First-principles data

Task: estimate the PET-OMat-S (machine-learned potential) result for Au₂In₂S₃Te [C2, no. 5].
Answer: bulk modulus 16 GPa